Computed values

RPBE ΔSCF on r2SCAN+rVV10 geometries gives a Cl atom (bonded to Ta of the surface) of reacted SiH3Cl (split into SiH2 (on N and Ta), H (on Ta) and Cl (on Ta)) on adsorbate-free cubic-phase TaN(100) with structural distortion (coverage 0.65 per nm²) (remark: its lab check passed, but had no case like this; the thin slab distorts; the surface is metastable, as it has a lower form; the slab is probably too thin, so it may be 0.4 eV off; other products may be lower) a binding energy of the Cl 2p3/2 photoemission line (zero at the Fermi level, calibrated using one measured line) of 198.43 eV. PBEsol ΔSCF on r2SCAN+rVV10 geometries gives a Cl atom (bonded to Cl, and to O and Zr of the surface) of intact adsorbed Cl2 on (-111)-oriented monoclinic ZrO2 after surface hydroxylation (4.5 × 10¹⁴ OH/cm² in bridging sites) (coverage 0.75 per nm²) (remark: its lab check passed, but had no case like this; at best metastable, as a reacted form is lower; a bond of the surface opens; less sure, as electrons probably drifted into a level that the hole pulls down) a Cl 2p3/2 core-level binding energy (CLBE, from the surface's pre-adsorption vacuum level, aligned to one measured peak) of 205.08 eV. PBEsol ΔSCF on r2SCAN+rVV10 geometries gives a Cl atom (in Cl3Zr; bonded to Zr; accepting an H bond from O) of the adsorbed product of the step O-H* + ZrCl4 → O-ZrCl3* + HCl on (010)-oriented β-Ga2O3 with a hydroxylated surface (terminal OH: 5.8 × 10¹⁴ cm⁻², bridging OH: 5.8 × 10¹⁴ cm⁻²) (coverage 0.73 per nm²) (remark: its lab check passed, but had no case like this; the product may have lower forms) a Cl 2p3/2 core-level binding energy (CLBE, from the surface's pre-adsorption vacuum level, aligned to one measured peak) of 203.84 eV. PBEsol ΔSCF on r2SCAN+rVV10 geometries gives a Cl atom (bonded to 3 Y of the surface) of reacted HfCl4 (split into Cl3Hf (on O and Y) and Cl (on Y)) on clean bixbyite Y2O3(111) surface (coverage 0.52 per nm²) (remark: its lab check passed, but had no case like this; other products may be lower) a Cl 2p3/2 core-level binding energy (CLBE, from the surface's pre-adsorption vacuum level, aligned to one measured peak) of 203.16 eV. r2SCAN ΔSCF on r2SCAN+rVV10 geometries gives a Cl atom (bonded to Ta of the surface) of reacted SiH2Cl2 (split into ClH2Si (on O) and Cl (on Ta)) on am-Ta2O5 with a surface OH concentration of 4.7 per nm² (coverage 0.79 per nm²) (remark: its lab check passed, but had no case like this; one small patch, and a learned potential made the glass; the surface is metastable, as it has a lower form; other products may be lower) a Cl 2p3/2 core-level binding energy (CLBE, from the surface's pre-adsorption vacuum level, aligned to one measured peak) of 202.59 eV. HSE06 ΔSCF on r2SCAN+rVV10 geometries predicts that a Cl atom (bonded to Si, and to Si of the surface; Cl-Si 2.34 Å, Cl-surface Si 2.24 Å) of intact adsorbed SiHCl3 on clean β-Si3N4(0001) surface (coverage 0.67 per nm²) (remark: its lab check passed, but had no case like this; the surface is metastable, as it has a lower form; at best metastable, as a reacted form is lower) has a Cl 2p3/2 core-level binding energy (CLBE, from the surface's pre-adsorption vacuum level, aligned to one measured peak) of 205.97 eV. HSE06 ΔSCF on r2SCAN+rVV10 geometries predicts that a Cl atom (bonded to 2 In of the surface) of reacted HfCl4 (split into Cl3Hf (on In and O) and Cl (on In)) on bare bixbyite In2O3(111) (coverage 0.56 per nm²) (remark: its lab check passed, but had no case like this; other products may be lower) has a Cl 2p3/2 core-level binding energy (CLBE, from the surface's pre-adsorption vacuum level, aligned to one measured peak) of 203.28 eV. r2SCAN ΔSCF on r2SCAN+rVV10 geometries gives a Cl atom (bonded to Mo, and to Ti of the surface; Cl-Mo 2.86 Å, Cl-surface Ti 2.39 Å) of intact adsorbed MoOCl4 on bare (101) surface of anatase TiO2 (coverage 0.86 per nm²) (remark: its lab check passed, but had no case like this; partly dissociated, with a bond stretched by over 18%; at best metastable, as a reacted form is lower) a Cl 2p3/2 core-level binding energy (CLBE, from the surface's pre-adsorption vacuum level, aligned to one measured peak) of 203.34 eV.